Relaxed structures from a DFT study of In on Cd's site at the Cd core of the 30° Shockley partial in CdTe (F-43m)

They can include metastable forms and reference structures, such as a clean host or a free molecule. Learned potentials proposed many of the starting structures, and made any amorphous part.

The defect in the dipole's cell (Cd287InTe288, charge +1), relaxed in r2SCAN:
576
Lattice="24.8616 -22.7179 1.0841 23.4425 22.7179 -1.3517 0 0 18.5481" pbc="T T T"
Cd 33.177 11.876 -0.668
Te 30.52 10.887 -0.553
Cd 17.085 11.743 -0.552
Te 27.886 7.087 -0.457
Cd 22.485 7.996 -0.451
Cd 30.537 8.065 -0.532
Te 22.478 10.844 -0.49
Cd 25.155 11.797 -0.49
Te 17.123 14.615 -0.546
Te 25.175 14.637 -0.463
Cd 19.817 15.543 -0.475
Cd 27.855 15.609 -0.506
Cd 27.951 4.258 -0.362
Te 19.882 18.408 -0.389
Te 27.898 18.442 -0.42
Cd 22.59 19.362 -0.372
Te 30.88 -0.512 -0.131
Cd 17.447 0.372 -0.054
Cd 25.517 0.469 -0.138
Cd 33.484 0.513 -0.128
Te 20.358 -4.25 0.128
Cd 31.098 -3.352 0.109
Cd 23.015 -3.31 0.061
Te 36.611 -4.22 0.205
Te 17.769 -8.035 0.344
Cd 36.593 -7.118 0.327
Cd 15.047 -3.247 0.344
Cd 12.42 -7.075 0.614
Cd 39.321 -3.469 0.6
Te 9.74 -8.032 0.731
Te 12.402 -4.282 0.69
Cd 7.14 -3.282 0.848
Te 39.627 -0.523 0.925
Te 47.578 -0.504 0.851
Te 7.23 -0.45 0.963
Cd 44.964 0.498 0.987
Cd 4.599 0.5 1.089
Te 4.87 3.332 1.328
Cd 7.597 4.251 1.338
Cd 39.925 4.382 1.369
Te 7.653 7.105 1.442
Te 39.937 7.173 1.394
Cd 37.231 0.779 1.542
Te 13.118 3.174 1.617
Te 37.236 3.522 1.624
Cd 10.373 7.97 1.554
Cd 34.528 8.142 1.629
Te 34.533 10.946 1.642
Cd 13.067 11.771 1.642
Te 15.76 7.032 1.734
Cd 15.777 4.163 1.784
Te 31.899 7.116 1.783
Cd 18.439 7.968 1.82
Te 18.442 10.83 1.773
Te 26.505 10.864 1.827
Cd 21.124 11.769 1.826
Cd 29.173 11.833 1.771
Te 21.154 14.623 1.845
Te 29.183 14.661 1.805
Te 21.265 3.301 1.935
Cd 31.927 4.299 1.863
Te 23.858 7.078 1.874
Cd 26.524 8.029 1.859
Cd 23.842 15.574 1.858
Te 23.896 18.419 1.943
Cd 26.587 19.398 1.906
Cd 13.595 0.302 1.987
Te 29.309 3.292 1.963
Cd 23.927 4.239 1.967
Te 26.876 -0.492 2.189
Te 34.895 -0.511 2.193
Cd 21.509 0.473 2.172
Cd 29.519 0.468 2.171
Te 18.874 -0.485 2.259
Cd 24.42 -18.432 2.447
Te 24.383 -4.256 2.383
Te 32.495 -4.27 2.442
Cd 27.049 -3.325 2.374
Te 21.714 -19.404 2.528
Te 24.471 -15.602 2.529
Cd 27.165 -14.654 2.501
Te 27.176 -11.813 2.524
Cd 29.865 -10.888 2.541
Te 21.784 -8.027 2.542
Te 29.85 -8.037 2.496
Cd 24.455 -7.088 2.485
Cd 35.18 -3.388 2.497
Cd 19.009 -3.307 2.453
Cd 19.184 -14.608 2.627
Te 35.243 -11.875 2.623
Cd 21.827 -10.85 2.568
Cd 32.536 -7.136 2.553
Te 16.373 -4.286 2.628
Te 19.148 -11.798 2.664
Te 37.942 -8.064 2.658
Cd 16.423 -7.093 2.67
Cd 13.773 -10.847 2.847
Te 13.757 -8.042 2.914
Cd 40.636 -7.173 2.852
Te 40.691 -4.29 2.929
Cd 43.413 -3.39 3.02
Cd 11.125 -3.28 3.034
Cd 8.413 -7.075 3.058
Te 8.441 -4.259 3.148
Te 43.596 -0.534 3.247
Te 11.187 -0.477 3.329
Cd 8.579 0.533 3.262
Cd 41.016 0.54 3.308
Te 3.259 -0.478 3.398
Cd 0.618 0.478 3.454
Te 41.193 3.335 3.641
Te 8.947 3.342 3.663
Cd 38.593 8.119 3.735
Cd 11.719 4.171 3.865
Te 11.7 7.04 3.897
Te 35.906 7.216 3.929
Cd 35.84 4.428 3.978
Cd 14.397 7.943 4.049
Te 14.405 10.823 3.975
Cd 33.178 11.878 3.97
Te 17.211 3.28 4.146
Cd 30.539 8.064 4.106
Te 22.479 10.849 4.147
Te 30.521 10.887 4.084
Cd 17.088 11.754 4.087
Cd 25.156 11.8 4.147
Te 17.121 14.623 4.087
Cd 27.854 15.612 4.131
Te 33.283 3.315 4.187
Cd 19.878 4.22 4.243
Te 19.816 7.068 4.152
Te 27.887 7.087 4.178
Cd 22.491 8.003 4.189
Te 25.175 14.64 4.173
Cd 19.817 15.544 4.167
Te 19.879 18.4 4.25
Te 27.898 18.444 4.214
Te 25.303 3.298 4.296
Cd 27.951 4.257 4.273
Cd 22.579 19.366 4.269
Te 14.904 -0.507 4.497
Te 22.873 -0.481 4.5
Te 30.884 -0.51 4.5
Cd 25.519 0.47 4.496
Cd 33.49 0.513 4.501
Cd 17.524 0.47 4.581
Cd 28.413 -18.443 4.735
Te 28.422 -4.263 4.703
Cd 31.096 -3.35 4.746
Cd 23.024 -3.31 4.698
Te 25.709 -19.407 4.758
Te 28.488 -15.6 4.817
Cd 31.192 -14.677 4.849
Cd 25.838 -10.868 4.843
Te 25.808 -8.031 4.806
Cd 28.485 -7.107 4.807
Te 20.371 -4.259 4.77
Te 36.615 -4.225 4.845
Cd 20.441 -18.405 4.861
Te 20.476 -15.59 4.938
Cd 23.165 -14.636 4.856
Te 23.156 -11.808 4.884
Te 31.211 -11.823 4.862
Cd 33.912 -10.931 4.942
Te 33.911 -8.056 4.878
Cd 20.435 -7.081 4.865
Cd 15.03 -3.283 4.947
Cd 17.806 -10.854 4.993
Te 17.774 -8.042 4.983
Cd 36.591 -7.117 4.962
Te 15.128 -11.793 5.149
Cd 12.422 -7.085 5.25
Te 12.397 -4.282 5.348
Cd 39.315 -3.402 5.255
Te 9.739 -8.029 5.369
Cd 7.141 -3.287 5.477
Te 47.584 -0.505 5.499
Te 7.242 -0.453 5.585
Te 39.577 -0.514 5.554
Cd 44.95 0.47 5.579
Cd 4.608 0.5 5.724
Cd 12.496 0.297 5.829
Te 4.879 3.332 5.964
Cd 7.612 4.245 5.996
Cd 39.945 4.394 5.979
Te 39.932 7.188 6.045
Te 7.658 7.1 6.087
Cd 37.219 0.768 6.203
Te 13.032 3.164 6.184
Cd 10.382 7.951 6.237
Te 37.25 3.518 6.272
Cd 34.535 8.138 6.259
Te 34.536 10.943 6.276
Cd 13.062 11.777 6.281
Cd 15.743 4.068 6.442
Te 15.737 6.968 6.376
Te 31.903 7.116 6.418
Te 18.432 10.812 6.409
Cd 29.174 11.831 6.408
Te 29.18 14.658 6.442
Cd 31.928 4.298 6.499
Te 23.863 7.079 6.511
Cd 18.406 7.944 6.46
Cd 26.528 8.029 6.496
Te 26.506 10.863 6.464
Cd 21.114 11.756 6.465
Te 21.152 14.611 6.482
Cd 23.837 15.571 6.495
Cd 26.587 19.395 6.543
Te 21.273 3.299 6.577
Te 29.309 3.292 6.598
Cd 23.934 4.24 6.606
Te 23.897 18.416 6.578
Te 26.875 -0.49 6.825
Te 34.868 -0.507 6.835
Cd 21.519 0.47 6.807
Cd 29.52 0.467 6.803
Te 18.884 -0.478 6.891
Te 24.384 -4.254 7.024
Cd 27.05 -3.324 7.013
Cd 24.406 -18.439 7.082
Cd 27.164 -14.654 7.137
Te 29.849 -8.037 7.131
Cd 24.456 -7.086 7.124
Te 32.492 -4.27 7.078
Cd 35.176 -3.379 7.123
Cd 18.995 -3.304 7.072
Te 21.716 -19.421 7.157
Te 24.474 -15.606 7.166
Te 27.176 -11.813 7.16
Cd 29.864 -10.887 7.175
Cd 21.828 -10.847 7.209
Te 21.785 -8.023 7.185
Cd 32.535 -7.134 7.183
Cd 19.178 -14.602 7.268
Te 35.245 -11.887 7.271
Te 19.15 -11.792 7.306
Te 37.941 -8.061 7.295
Cd 16.424 -7.078 7.299
Te 16.361 -4.276 7.259
Cd 13.776 -10.846 7.481
Cd 40.637 -7.168 7.487
Te 13.761 -8.041 7.551
Te 40.695 -4.293 7.565
Cd 8.409 -7.077 7.698
Cd 43.411 -3.376 7.651
Cd 11.087 -3.222 7.666
Te 8.425 -4.263 7.786
Te 43.579 -0.524 7.871
Cd 8.641 0.424 7.901
Cd 40.972 0.51 7.889
Te 3.268 -0.48 8.032
Cd 0.626 0.479 8.091
Te 11.23 -0.49 8.157
Te 8.928 3.278 8.312
Te 41.185 3.312 8.264
Cd 38.588 8.131 8.377
Cd 11.703 4.026 8.525
Te 11.708 6.945 8.55
Cd 35.843 4.432 8.6
Te 35.904 7.221 8.569
Te 14.4 10.813 8.607
Cd 33.181 11.873 8.605
Cd 14.377 7.932 8.672
Cd 30.542 8.062 8.741
Te 30.522 10.885 8.72
Cd 17.083 11.748 8.72
Te 17.12 14.618 8.722
Te 17.199 3.227 8.79
Te 33.283 3.322 8.825
Te 19.812 7.055 8.782
Te 27.889 7.087 8.816
Cd 22.486 7.996 8.823
Te 22.478 10.843 8.784
Cd 25.154 11.797 8.783
Te 25.174 14.638 8.809
Cd 19.815 15.542 8.799
Cd 27.854 15.61 8.767
Te 25.305 3.297 8.935
Cd 19.85 4.202 8.871
Cd 27.953 4.257 8.91
Te 19.882 18.399 8.879
Te 27.897 18.442 8.853
Cd 22.581 19.367 8.901
Te 14.863 -0.558 8.961
Te 22.871 -0.479 9.143
Te 30.872 -0.512 9.139
Cd 25.519 0.469 9.133
Cd 33.473 0.519 9.135
Cd 17.447 0.371 9.22
Te 28.423 -4.266 9.341
Cd 23.016 -3.309 9.334
Te 25.711 -19.406 9.392
Cd 28.414 -18.444 9.367
Te 25.809 -8.033 9.444
Cd 28.487 -7.11 9.445
Te 20.359 -4.248 9.402
Cd 31.097 -3.352 9.383
Cd 20.43 -18.428 9.48
Te 28.487 -15.601 9.453
Cd 31.186 -14.67 9.482
Cd 23.16 -14.643 9.489
Te 23.157 -11.814 9.521
Te 31.21 -11.817 9.498
Cd 25.838 -10.871 9.48
Te 33.91 -8.043 9.513
Cd 20.431 -7.069 9.503
Te 36.615 -4.217 9.476
Te 20.475 -15.606 9.57
Cd 33.908 -10.912 9.572
Cd 17.804 -10.842 9.63
Te 17.769 -8.031 9.618
Cd 36.593 -7.109 9.596
Cd 15.047 -3.247 9.618
Te 15.126 -11.782 9.79
Cd 12.421 -7.078 9.887
Cd 39.317 -3.395 9.878
Te 9.741 -8.034 10.004
Te 12.403 -4.284 9.963
Cd 7.138 -3.282 10.122
Te 47.582 -0.504 10.134
Te 7.228 -0.45 10.238
Te 39.575 -0.509 10.21
Cd 44.945 0.469 10.186
Cd 4.596 0.499 10.366
Te 4.87 3.331 10.601
Cd 7.597 4.251 10.612
Cd 39.944 4.39 10.582
Te 7.653 7.105 10.716
Te 39.932 7.184 10.68
Cd 37.21 0.771 10.832
Cd 10.373 7.972 10.828
Te 13.118 3.174 10.892
Te 37.248 3.521 10.903
Cd 34.535 8.139 10.898
Te 34.535 10.944 10.916
Cd 13.067 11.775 10.915
Te 15.761 7.032 11.008
Te 18.443 10.829 11.043
Cd 29.174 11.832 11.043
Cd 15.777 4.163 11.058
Cd 31.927 4.301 11.135
Te 23.859 7.078 11.148
Te 31.902 7.118 11.057
Cd 18.439 7.967 11.093
Cd 26.526 8.028 11.131
Te 26.506 10.863 11.1
Cd 21.124 11.768 11.1
Te 21.156 14.621 11.118
Te 29.183 14.66 11.078
Cd 23.842 15.574 11.131
Te 21.266 3.301 11.209
Te 29.309 3.292 11.237
Cd 23.928 4.238 11.241
Te 23.897 18.419 11.213
Cd 26.588 19.398 11.179
Cd 13.595 0.302 11.261
Cd 21.51 0.473 11.446
Cd 29.516 0.468 11.443
Te 18.875 -0.485 11.533
Te 26.874 -0.491 11.464
Te 34.86 -0.503 11.467
Cd 27.048 -3.325 11.648
Cd 24.408 -18.44 11.715
Te 24.383 -4.255 11.658
Te 32.493 -4.271 11.717
Cd 35.174 -3.371 11.748
Cd 19.009 -3.306 11.727
Te 21.716 -19.423 11.786
Te 24.475 -15.608 11.801
Cd 27.166 -14.656 11.775
Te 27.177 -11.814 11.798
Cd 29.866 -10.888 11.815
Cd 21.826 -10.848 11.84
Te 21.785 -8.025 11.816
Te 29.85 -8.038 11.77
Cd 24.456 -7.087 11.759
Cd 32.536 -7.136 11.824
Cd 19.176 -14.604 11.889
Te 35.244 -11.873 11.896
Te 19.149 -11.794 11.939
Te 37.943 -8.059 11.929
Cd 16.423 -7.092 11.945
Te 16.373 -4.285 11.903
Cd 13.775 -10.848 12.124
Cd 40.638 -7.17 12.12
Te 13.758 -8.042 12.189
Te 40.699 -4.288 12.194
Cd 8.414 -7.076 12.33
Cd 43.42 -3.39 12.281
Cd 11.126 -3.281 12.307
Te 8.441 -4.259 12.421
Te 43.587 -0.532 12.498
Cd 8.58 0.533 12.536
Cd 40.999 0.529 12.492
Te 11.187 -0.478 12.603
Te 3.257 -0.478 12.677
Cd 0.614 0.476 12.73
Te 8.947 3.343 12.938
Te 41.19 3.321 12.884
Cd 38.592 8.121 13.014
Cd 11.719 4.172 13.139
Cd 35.836 4.431 13.222
Te 11.7 7.041 13.171
Te 35.905 7.219 13.209
Te 14.406 10.824 13.248
Cd 33.178 11.879 13.242
Cd 14.397 7.944 13.323
Te 17.212 3.28 13.42
Te 19.816 7.069 13.425
Cd 30.538 8.065 13.377
Te 22.48 10.849 13.422
Te 30.521 10.887 13.357
Cd 17.091 11.748 13.358
Cd 25.157 11.799 13.42
Te 17.127 14.618 13.354
Te 25.176 14.639 13.446
Cd 19.821 15.542 13.439
Cd 27.856 15.611 13.404
Te 33.279 3.322 13.464
Cd 19.879 4.22 13.517
Cd 27.951 4.257 13.547
Te 27.887 7.087 13.452
Cd 22.491 8.003 13.463
Te 19.886 18.406 13.518
Te 27.9 18.444 13.487
Cd 22.593 19.361 13.54
Te 25.303 3.297 13.571
Te 14.905 -0.506 13.771
Te 22.873 -0.481 13.775
Te 30.871 -0.511 13.779
Cd 25.52 0.47 13.771
Cd 33.471 0.521 13.768
Cd 17.525 0.47 13.855
Te 25.711 -19.408 14.027
Cd 28.415 -18.443 14.008
Te 20.371 -4.259 14.044
Te 28.421 -4.264 13.978
Cd 31.094 -3.35 14.017
Cd 23.024 -3.309 13.972
Cd 20.436 -18.411 14.097
Te 28.489 -15.6 14.092
Cd 31.193 -14.675 14.123
Cd 23.163 -14.638 14.12
Te 31.213 -11.82 14.136
Cd 25.837 -10.869 14.115
Te 25.807 -8.032 14.08
Cd 20.435 -7.081 14.139
Cd 28.485 -7.108 14.081
Te 36.619 -4.204 14.111
Te 20.475 -15.596 14.2
Te 23.155 -11.81 14.156
Cd 33.915 -10.926 14.215
Te 33.916 -8.05 14.151
Cd 36.595 -7.106 14.229
Cd 15.03 -3.283 14.221
Cd 17.805 -10.853 14.266
Te 17.773 -8.042 14.259
Te 15.127 -11.791 14.43
Cd 12.422 -7.084 14.524
Cd 39.331 -3.45 14.523
Te 9.739 -8.028 14.642
Te 12.397 -4.282 14.622
Cd 7.143 -3.287 14.75
Te 47.571 -0.506 14.784
Cd 44.949 0.491 14.784
Te 7.244 -0.453 14.86
Te 39.615 -0.483 14.886
Cd 4.611 0.501 14.998
Cd 12.496 0.297 15.103
Te 4.88 3.332 15.238
Cd 39.919 4.382 15.175
Cd 7.613 4.246 15.27
Te 39.937 7.17 15.324
Te 7.658 7.101 15.361
Cd 37.205 0.777 15.517
Te 13.033 3.165 15.458
Te 37.238 3.523 15.542
Cd 10.382 7.951 15.511
Cd 34.528 8.143 15.531
Te 15.738 6.968 15.649
Te 34.533 10.947 15.552
Cd 13.061 11.775 15.553
Cd 15.743 4.068 15.716
Te 31.898 7.118 15.694
Cd 18.407 7.943 15.734
Te 18.433 10.811 15.683
Te 26.505 10.863 15.738
Cd 21.115 11.756 15.739
Cd 29.173 11.831 15.681
Te 29.18 14.658 15.716
Cd 31.924 4.301 15.775
Te 23.862 7.079 15.785
Cd 26.528 8.029 15.77
Te 21.154 14.613 15.757
Cd 23.842 15.568 15.769
Cd 26.594 19.395 15.817
Te 21.273 3.3 15.851
Te 29.306 3.292 15.875
Cd 23.933 4.24 15.88
Te 23.902 18.414 15.853
Te 26.874 -0.491 16.103
Te 34.861 -0.512 16.103
Cd 21.519 0.47 16.081
Cd 29.517 0.469 16.085
Te 18.884 -0.479 16.165
Cd 24.42 -18.435 16.348
Te 24.384 -4.255 16.298
Cd 18.995 -3.305 16.347
Cd 27.049 -3.325 16.287
Te 21.716 -19.416 16.408
Te 24.469 -15.604 16.436
Cd 27.163 -14.654 16.41
Te 27.175 -11.813 16.434
Cd 29.864 -10.887 16.449
Te 29.85 -8.037 16.405
Cd 24.455 -7.088 16.397
Te 32.493 -4.27 16.35
Cd 35.176 -3.385 16.395
Cd 19.182 -14.609 16.525
Te 35.244 -11.887 16.545
Cd 21.827 -10.85 16.48
Te 21.784 -8.027 16.459
Cd 32.535 -7.135 16.456
Te 16.361 -4.276 16.534
Te 19.149 -11.8 16.579
Te 37.937 -8.06 16.566
Cd 16.423 -7.078 16.574
Cd 13.773 -10.843 16.757
Te 13.76 -8.039 16.827
Cd 40.641 -7.21 16.758
Te 40.7 -4.319 16.833
Cd 43.409 -3.432 16.922
Cd 11.087 -3.221 16.94
Cd 8.41 -7.077 16.971
Te 8.426 -4.263 17.06
Te 43.596 -0.52 17.155
Cd 8.643 0.425 17.174
In 41.005 0.519 17.195
Te 3.266 -0.479 17.305
Te 11.231 -0.49 17.43
Cd 0.63 0.49 17.362
Te 41.175 3.317 17.521
Te 8.929 3.279 17.586
Cd 38.583 8.128 17.646
Cd 11.703 4.026 17.799
Te 11.708 6.945 17.823
Te 35.898 7.229 17.843
Cd 35.829 4.445 17.869
Cd 14.378 7.932 17.945
Te 14.4 10.813 17.88
Te 17.199 3.228 18.065
Te 33.282 3.316 18.1
Cd 19.85 4.203 18.146
Te 19.811 7.056 18.057
Te 14.863 -0.558 18.235
Te 25.304 3.297 18.21
Te 22.87 -0.48 18.417
Cd 28.417 -18.442 18.641
Te 28.424 -4.266 18.615
Te 25.709 -19.399 18.666
Cd 20.485 -18.43 18.744
Te 28.485 -15.599 18.726
Te 25.808 -8.036 18.717
Cd 28.486 -7.111 18.718
Te 20.463 -15.615 18.841
Cd 31.185 -14.67 18.756
Cd 23.156 -14.649 18.762
Te 23.152 -11.819 18.794
Te 31.209 -11.816 18.772
Cd 25.835 -10.874 18.754
Cd 33.907 -10.913 18.847
Te 33.909 -8.043 18.787
Cd 20.43 -7.072 18.777
Cd 17.804 -10.847 18.903
Te 15.126 -11.787 19.063
